Q: What does transition-state theory on rev-vdW-DF2//r2SCAN+rVV10 give for the etch step H2O2(g) → H2O (near the surface, with no covalent bond to it) + O (on its neighbour Si and the site's own Si), with the surface's Si-Si (the named bond) parted (the first reaction of H2O2 near the Si-Si back bond of (*Si)3SiF) on Si(111), with one H on each top Si atom (1.15 nm² cell) (remark: r2SCAN+rVV10 missed its lab check on barriers; another bond may react more easily)?
A: The log10 of the rate of crossing the barrier in s⁻¹ (from the gas at 1 Torr, per free site, 25 °C) is -4.9, the log10 of the rate of crossing the barrier in s⁻¹ (from the gas at 1 Torr, per free site, 250 °C) is -2.1, the log10 of the rate of crossing the barrier in s⁻¹ (from the gas at 1 Torr, per free site, 600 °C) is -0.3, the log10 of the rate constant of crossing the barrier in s⁻¹ (from the adsorbed state, 25 °C) is 2.0 and the log10 of the rate constant of crossing the barrier in s⁻¹ (from the adsorbed state, 250 °C) is 6.1.

Q: What does r2SCAN+rVV10//rev-vdW-DF2 give for atomic H adsorbed on Ir(111) precovered with 1.2 (MeCp) per nm² (1.61 nm² cell) (remark: the same calculation in rev-vdW-DF2 missed its lab check on clean surfaces; the clean surface's cell may differ in width)?
A: The change in adsorption energy from the clean surface (positive if weaker) is 0.08 eV.

Q: What does r2SCAN with half a core hole give for an O atom (neighbours Zn at 2.02 Å (which has 4 O), In at 2.13 Å (5 O), In at 2.14 Å (6 O), In at 2.27 Å (6 O)) in amorphous InGaZnO4 (defect-free, quenched sample 2, 1 eV broadening, energy scale calibrated to ZnO's measured peak) (remark: not checked against measurements; a learned potential made the glass)?
A: The peak cross-section of the O K-edge absorption (1st of 5 peaks) is 0.92 Mb, the peak cross-section of the O K-edge absorption (2nd of 5 peaks) is 0.91 Mb, the peak cross-section of the O K-edge absorption (3rd of 5 peaks) is 1.20 Mb, the peak cross-section of the O K-edge absorption (4th of 5 peaks) is 0.52 Mb and the peak cross-section of the O K-edge absorption (5th of 5 peaks) is 0.40 Mb.

Q: What does r2SCAN on r2SCAN+rVV10 geometries give for a free-standing (100) film of 8 cation layers cut from tetragonal (P42/nmc) HfO2 (indexed on a 3.6 × 3.6 × 5.2 Å cell, with 4 H2O taken up on each face per 37 Å² cell) (remark: not checked against measurements)?
A: The energy of the crystal that it was cut from relative to the bulk monoclinic (P21/c) phase is 147.5 meV per cation.

Task: estimate the harmonic transition-state theory on RPBE//rev-vdW-DF2 result for SiCl2F2(ads) → SiCl2F(ads) + F(ads) on Si-terminated IrSi(011) (axes b < a < c) (remark: further bonds break past the saddle).
Answer: log10 of the backward rate constant in s⁻¹ (300 °C, per site at unit coverages) -6.6 and log10 of the reaction probability per collision from the gas (300 °C) -15.5

Task: estimate the r2SCAN+rVV10 result for the band of the Si-H stretch of SiH bonded to two Cl and Si (one mode per cell) at the reacting site after the step SiH2Cl2(g) → SiHCl2* + H* (at the two atoms of one dimer (bare Si and bare Si)) on clean Si0.25Ge0.75(001)-2×1 (2.5 nm² cell) (remark: not checked against measurements; this method's intensities are noisy on Si and Ge, and weak ones by twofold or more; the product may have lower forms).
Answer: infrared intensity (per cell, field normal to the surface) 0.3 km/mol

Q: What does r2SCAN+rVV10 give for one HCl molecule in carbon-doped oxide (SiCOH) with two CH3 for every three Si (amorphous Si27C18O45H54 model) (remark: not checked against measurements; the glass is a bond-switching model)?
A: The solution energy at the lowest site (from the free gas, negative if bound, median over 5 cells) is -0.44 eV and the solution energy at the lowest site with zero-point energy (from the free gas, negative if bound, median over 5 cells) is -0.39 eV.

Q: What does r2SCAN ΔSCF on r2SCAN+rVV10 geometries give for an N atom (in F2N; bonded to 2 F, and to C of the surface) of reacted NF3 (split into CH3F2N (with CH3 from the slab, with no bond to the surface) and F (on Si)) on amorphous SiO2 surface at a coverage of 4.1 Si-CH3 groups per nm² (coverage 0.69 per nm²) (remark: its lab check passed, but had no case like this; one small patch, and a learned potential made the glass; other products may be lower)?
A: The core-level N 1s binding energy (from the vacuum level of the adsorbate-free surface, calibrated to one measured line) is 409.81 eV.

Task: estimate the B2GP-PLYP-D3(BJ)//ωB97X-D3(BJ) result for gaseous AlFCl2 (name: dichlorofluoroaluminium) (remark: not checked against measurements).
Answer: vertical electron affinity 0.10 eV, adiabatic electron affinity 1.20 eV and anion vertical detachment energy 2.48 eV

Q: What does r2SCAN+rVV10//rev-vdW-DF2 give for the elementary step TiF4* + SiCl3* → TiF3* + SiCl3F* on Si-terminated C54-TiSi2(111) (remark: the same calculation in rev-vdW-DF2 missed its lab check; a lower path, on which other bonds change too, may exist; further bonds break past the saddle)?
A: The activation barrier from the separately adsorbed reactants is 1.35 eV.

Q: What does r2SCAN ΔSCF give for an Al atom (bonded to 1 O at 1.90 Å and 7 Ti at 2.73 to 3.10 Å; in the electrode's outer plane) in a stack of m-phase HfO2(001) contacted on both sides by Ti3AlC(001) (remark: atoms' shifts narrowly missed their lab check; one small model of the interface; the stack's own moments are left out)?
A: The core-level Al 2p binding energy (from the Fermi level, calibrated to one measured line) is 72.80 eV.

Q: What does TASK give for O vacancy in the vicinity of the a-InGaZnO4/a-Al2O3 interface (2.4 Å into the amorphous InGaZnO4 from interface 1, at a site bonded to 2 Ga + 1 Zn) (remark: one site in one model; shallow levels aren't counted; a nearby site is lower; a lower state of another sort isn't counted; a lower structure may be missing)?
A: The stable charge with the Fermi level at the VBM of amorphous InGaZnO4 is 2 e and the stable charge with the Fermi level at the CBM of amorphous InGaZnO4 is 0.00 e.

Q: What does HSE06+rVV10 on r2SCAN+rVV10 geometries give for one Re atom on suspended single-layer h-BN with a 21.8° tilt GB made of 5-7 rings, B-B bonded (remark: the same calculation in r2SCAN+rVV10 missed its lab check)?
A: The energy relative to an adatom on the pristine sheet (at its deepest site) is -0.74 eV and the energy relative to an adatom on the pristine sheet (at the transition state for passing through) is 1.35 eV.

Task: estimate the r2SCAN+rVV10//rev-vdW-DF2 result for the reaction Mo(N(CH3)2)3(NH)* + H* → Mo(N(CH3)2)2(NH)* + HN(CH3)2* on Mo/N-terminated β-Mo2N(001) (remark: this method puts whole depositions too far uphill).
Answer: reaction energy (each species adsorbed separately) 0.05 eV

Task: estimate the binary-encounter-Bethe (BEB) theory on Hartree-Fock orbitals with an ωB97M-V threshold result for gaseous MgF (name: magnesium monofluoride) (remark: not checked against measurements).
Answer: total electron-impact ionization cross section at 50 eV 3.76 Å², total electron-impact ionization cross section at 70 eV 3.82 Å², total electron-impact ionization cross section at 100 eV 3.65 Å², total electron-impact ionization cross section at 200 eV 2.91 Å², total electron-impact ionization cross section at 500 eV 1.75 Å² and total electron-impact ionization cross section at 1000 eV 1.08 Å²

Task: estimate the DD-PBE0 on HSE06 geometries result for Ti on Zr's site in monoclinic ZrO2 [P21/c] (charge -2, spin 1, about C1 symmetry, nucleus: Ti with 7 O at 2.15 to 2.35 Å, part of the defect and with the most spin) (remark: not checked against measurements).
Answer: quadrupole coupling eQVzz/h of ⁴⁷Ti -20.3 MHz

Task: estimate the LAK on r2SCAN geometries result for an In atom (bonded to 5 O; to 6 O without the defect; 2.35 Å from the defect) at an O vacancy holding one H (charge +1; as H on metal; the missing O was bonded to 3 In and 1 Ga; nearest metals Ga at 1.8 Å, In at 2.2 Å, In at 2.3 Å, In at 2.3 Å and In at 3.4 Å) in amorphous In-Ga-Zn oxide (In:Ga:Zn = 5:1:3) (remark: such values missed their lab check, which had only other elements; a learned potential made the glass).
Answer: quadrupole coupling C_Q of ¹¹⁵In 146 MHz

Task: estimate the ωB97M-V/SMD//B3LYP-D4 result for Si-O bond cleavage in SiH3-OH by HF2⁻ in aqueous solution (3 further explicit waters, etchant at 1 mol/L, associative path) (remark: this method missed its lab check).
Answer: electronic energy of the reactant complex relative to the separated reactants -32.5 kJ/mol, electronic energy of the first transition state relative to the separated reactants (Si-F forms and 2 H transfers) -1.1 kJ/mol, electronic energy of the first intermediate relative to the separated reactants (adduct) -23.8 kJ/mol, electronic energy of the second transition state relative to the separated reactants (2 H transfers) -11.2 kJ/mol, electronic energy of the second intermediate relative to the separated reactants (adduct) -45.5 kJ/mol and electronic energy of the product complex relative to the separated reactants -67.3 kJ/mol

Q: What does r2SCAN+rVV10//rev-vdW-DF2 give for the reaction 4 TiAl(s) + AlCl3(g) → 5/2 TiAl2(s) + 3/2 TiCl2(s) (remark: this method missed its lab check, putting depositions too far uphill)?
A: The electronic reaction energy is -2.38 eV, the reaction free energy with each gas at 1 bar (200 °C) is -1.20 eV, the reaction free energy with each gas at 1 bar (300 °C) is -0.97 eV and the reaction free energy with each gas at 1 bar (400 °C) is -0.75 eV.

Q: What does r2SCAN+rVV10 on r2SCAN geometries give for ruthenium interstitial in hydrogenated SiCN glass, 39 at.% hydrogen (mean over cells' lowest sites) (remark: not checked against measurements; the glass is a bond-switching model; charge or spin leaves the guest in some cells; an electronic state is unsure; inside a band)?
A: The transition level above valence band (+3/+2) is -1.15 eV.

Q: What does DD-PBE0 + transition-state theory with r2SCAN prefactors give for O-vacancy defect in amorphous Ga2O3 (180-atom sample no. 3) (remark: a learned potential made the glass; not checked against measurements)?
A: The activation energy of the defect's diffusivity (charge +2, 100 to 400 °C) is 1.62 eV and the log10 of the diffusivity's Arrhenius prefactor in cm²/s (charge +2, 100 to 400 °C) is -1.9.

Task: estimate the ωB97M-V//ωB97X-D3(BJ) result for gas-phase SH⁺ formation via e⁻ + Sn(SH)2 → Sn(SH) + SH⁺ + 2e⁻ (remark: not checked against measurements).
Answer: thermochemical threshold energy at 0 K 13.46 eV

Task: estimate the rev-vdW-DF2 result for an ordered monolayer of the phosphonic acid C8H19O3P (R-PO(OH)2 → RPO3H* + ½ H2, R = octyl) on bare (0001)-oriented ruthenium surface (remark: this kind of calculation missed its lab check).
Answer: packing density with the lowest energy per molecule (out of 3.17, 3.97 and 4.54) 4.54 molecules/nm²

Task: estimate the ωB97M-V//ωB97X-D3(BJ) result for the gas-phase dissociative ionization e⁻ + ZrCl3(OEt) → ZrCl3 + OEt⁺ (rearranged) + 2 e⁻ (remark: not checked against measurements).
Answer: thermochemical threshold energy at 0 K 11.22 eV

Task: estimate the r2SCAN on r2SCAN+rVV10 geometries result for an unsupported (111) nanosheet comprising 5 cationic layers of orthorhombic Pbcn-Hf0.5Zr0.5O2 (indexed on a 4.9 × 5.7 × 5.2 Å cell, Hf and Zr in alternate planes, with 2 H2O taken up on each face per 48 Å² cell) (remark: the same calculation in r2SCAN+rVV10 missed its lab check).
Answer: surface energy (mean of both faces, relative to the crystal and free H2O at 0 K) 0.24 J/m2 and energy change from the bare film (per H2O taken up, negative if favorable) -1.759 eV

Q: What does DFT-HSE06 give for V_O–2H complex near the interface of a-Al2O3 on a-In3GaZn2O8 (0.4 Å into the amorphous Al2O3 from interface 1) (remark: one site in one model; a lower structure may be missing; the passivant doesn't stay bonded at the defect; not checked against measurements)?
A: The binding energy (positive if bound) relative to 2 separate atoms of interstitial H 5.8 Å into the amorphous Al2O3 (Fermi level at the VBM of amorphous In3GaZn2O8) is -0.06 eV, the binding energy (positive if bound) relative to 2 separate atoms of interstitial H 5.8 Å into the amorphous Al2O3 (Fermi level at mid-gap of amorphous In3GaZn2O8) is -0.06 eV and the binding energy (positive if bound) relative to 2 separate atoms of interstitial H 5.8 Å into the amorphous Al2O3 (Fermi level at the CBM of amorphous In3GaZn2O8) is -0.06 eV.

Task: estimate the LAK on r2SCAN geometries result for a Zn atom (bonded to 5 O; to 4 O without the defect; 3.22 Å from the defect) at an O vacancy (charge 0; the missing O was bonded to 3 In and 1 Ga; nearest metals In at 1.5 Å, In at 1.9 Å, Ga at 2.4 Å, In at 2.8 Å and Zn at 3.2 Å) in amorphous phase of In-Ga-Zn-O with 2:1:1 cation stoichiometry (remark: such values missed their lab check; a learned potential made the glass; includes a lasting rearrangement of the glass).
Answer: quadrupole coupling C_Q of ⁶⁷Zn 18.7 MHz

Q: What does PBEsol on HSE06 geometries give for V_La in hexagonal lanthanum(III) oxide [P-3m1] (charge -2, spin 1/2, about Cs symmetry, nucleus: La with 7 O at 2.33 to 2.78 Å, 2.78 Å from the atom with the most spin) (remark: this charge is never the stable one; the state is in doubt)?
A: The net spin on the atom (in its Voronoi cell) is -0.001 electrons.

Task: estimate the HISS result for an O vacancy near the interface of amorphous SiO2 on amorphous InGaZnO4 (model 2) (6.6 Å into the amorphous InGaZnO4 from interface 1, at a site bonded to 3 Ga + 1 In) (remark: one site in one model; a metastable level in HSE06; the same calculation in HSE06 missed its lab check).
Answer: transition level above valence band of amorphous InGaZnO4 (+1/0) 2.46 eV

Q: What does optB88-vdW//rev-vdW-DF2 give for HF adsorbed on Co(0001) (remark: the same calculation in rev-vdW-DF2 missed its lab check)?
A: The adsorption energy (negative if bound) is -0.19 eV.

Q: What does ωB97X-D3(BJ) give for gaseous TiCl4(OMe2)⁺ (doublet, cation of: tetrachloro(dimethyl ether)titanium)?
A: The largest Cl-Ti-O angle is 151 degrees.

Task: estimate the DFT-r2SCAN result for an H atom (neighbours In at 1.89 Å (which has 4 O), In at 1.91 Å (5 O); nearest O at 2.80 and 2.92 Å) at an O vacancy holding one H (charge +1; as H on metal; the missing O was bonded to 3 In; nearest metals In at 1.9 Å, In at 2.0 Å, In at 2.9 Å, In at 3.6 Å and In at 3.7 Å) in amorphous In2O3 (remark: such values missed their lab check, which had only other elements; a learned potential made the glass).
Answer: quadrupole coupling C_Q of ²H 0.065 MHz and field-gradient asymmetry η 0.15